tetragonal IrMo2 (I4/mmm) by DFT-r2SCAN -> resistivity times mean free path, ρλ (in the basal plane) 8.629 10⁻¹⁶ Ω m², resistivity times mean free path, ρλ (along c) 11.10 10⁻¹⁶ Ω m²
cubic Cd4Mo (Im-3m) by DFT-HSE06 -> density of states within about 0.2 eV of the Fermi level 0.281 states/eV per atom, spin polarisation near the Fermi level -91.11 %, shear modulus (Hill average) 19.34 GPa, Young's modulus (Hill average) 50.12 GPa, elastic constant C11 51.99 GPa, elastic constant C12 35.41 GPa
trigonal F6NaRu (P312) by DFT-HSE06 (remark: without LO-TO splitting) -> highest zone-center phonon 676 cm⁻¹
AgCuCdGeSe2S2 (C2) by DFT-HSE06 -> formation energy -0.46 eV per atom
tetragonal FGdO (P4/nmm) by SevenNet-l3i5+D3(BJ) (machine-learned potential) -> volume 12.2 Å³ per atom
cubic BaO3Sc (Pm-3m) by DFT-PBEsol -> density of states within about 0.2 eV of the Fermi level 1.077 states/eV per atom, Drude plasma energy (mean over directions) 2.874 eV, resistivity times mean free path, ρλ (mean over directions) 12.68 10⁻¹⁶ Ω m²
orthorhombic Ba2O7Ta2 (Imma) by TM (remark: doubtful: it includes the strain energy of another functional's geometry) -> formation energy -3.06 eV per atom
monoclinic Cs5FH4 (C2/m) by DFT (LDA) (remark: doubtful: it includes the strain energy of another functional's geometry) -> formation energy -0.93 eV per atom
β-SiZr by DFT (LDA) -> formation energy -1.03 eV per atom; vs experimental value: SiZr (phase not stated): formation enthalpy = -154.9 kJ/mol
TaTiSiC3 (P3m1) by vdW-DF2 -> formation energy -0.19 eV per atom
tetragonal ordered In0.5Al0.5P0.75As0.25 (P-4m2), +3% uniaxial strain parallel to [110] by DFT-r2SCAN (remark: without LO-TO splitting) -> highest zone-center phonon 412 cm⁻¹
In3AlP2Sb2 (Pm) by DFT-PBEsol -> transverse speed of sound in a polycrystal 2.342 km/s, elastic Debye temperature 255.9 K
Zr2AgSi (P4/mmm), on the lattice of Zr2AgAl by DFT-PBEsol (remark: doubtful) -> Drude plasma energy (along c) 2.801 eV
hexagonal GaInO3 by r2SCAN+D4 (remark: without LO-TO splitting) -> highest zone-center phonon 681 cm⁻¹
MoSi2-type AlAu2, biaxially strained by +1% in the (110) plane by DFT (LDA) -> density of states within about 0.2 eV of the Fermi level 0.229 states/eV per atom, mean Fermi velocity 11.71 10⁵ m/s, energy relative to the unstrained cell 1.840 meV/atom, mean in-plane stress, positive in tension 1.693 GPa
rhombohedral MgTe (R-3m), +2% uniaxial strain parallel to [11-20] by vdW-DF (remark: without LO-TO splitting) -> highest zone-center phonon 241 cm⁻¹
hexagonal CsPZn (P-6m2) by MS1 (remark: doubtful) -> electron effective mass 0.18 electron masses
tetragonal Cs2F5MoO (I4mm) by DFT-HSE06 (remark: doubtful: two programs disagree under PBEsol) -> volume 22.3 Å³ per atom
rhombohedral NbO3Rb (R3m), in the KNbO3 lattice by DFT-r2SCAN -> lowest optical phonon at the zone centre (negative if imaginary) 174.5 cm⁻¹
tetragonal CGe2Si5 (I-42m), +2.25% [110]/[001] shear strain by GFN1-xTB (tight binding) (remark: without LO-TO splitting) -> highest zone-center phonon 525 cm⁻¹
trigonal Cd5Se5SnTe (P3m1), in the SnGe5Se5Te lattice by DFT-HSE06 -> density of states within about 0.4 eV of the Fermi level 0.101 states/eV per atom
MnSiO3 (Pmma), on the lattice of CuSiO3 by DFT (LDA) -> largest spin moment on one atom 3.919 μB
rhombohedral ordered Ga0.5Al0.5N (R3m) by PET-OMAD-S (machine-learned potential) -> shear modulus (Hill average) 106.7 GPa, Young's modulus (Hill average) 269.1 GPa, elastic constant C11 360.3 GPa, elastic constant C12 117.7 GPa, elastic constant C13 85.99 GPa, elastic constant C33 389.1 GPa
tetragonal Al4AsTe3 (I4/mmm) by HISS -> volume 22.8 Å³ per atom
rhombohedral GaNiSb (R-3m) by DFT-r2SCAN -> phonon-limited resistivity at 300 K 15.9 μΩ cm
tetragonal CaCu2Se4Si (I-42m) by DFT-PBEsol -> lowest optical phonon at the zone centre (negative if imaginary) 24.07 cm⁻¹
trigonal CCl2In2 (P-3m1) by revTPSS -> volume 21.2 Å³ per atom
trigonal CGeSn6 (P3m1), biaxially strained by +2.4% in the (0001) plane by DFT-PBEsol (remark: without LO-TO splitting) -> highest zone-center phonon 507 cm⁻¹
Sr2CuO3 (Immm), +2% uniaxial strain along [001], other dimensions held by DFT-r2SCAN -> density of states within about 0.2 eV of the Fermi level 0.120 states/eV per atom, energy relative to the unstrained cell 3.757 meV/atom, uniaxial stress, positive in tension 4.003 GPa
MoO3-II, -0.75% uniaxial strain parallel to [001] by rVV10 -> energy relative to the unstrained cell 0.080 meV/atom, uniaxial stress, positive in tension -0.266 GPa
tetragonal In7PSb6 (I-4m2) by PET-OMAD-S (machine-learned potential) -> shear modulus (Hill average) 20.26 GPa, Young's modulus (Hill average) 52.79 GPa, elastic constant C11 75.73 GPa, elastic constant C12 19.14 GPa, elastic constant C13 37.19 GPa, elastic constant C33 63.24 GPa
TaNbMo2 (F-43m) by SevenNet-l3i5 (machine-learned potential) -> shear modulus (Hill average) 27.94 GPa, Young's modulus (Hill average) 80.55 GPa, energy relative to the P4/mmm structure 110.2 meV/atom, Poisson's ratio (Hill average) 0.441, longitudinal speed of sound in a polycrystal 4.817 km/s, transverse speed of sound in a polycrystal 1.562 km/s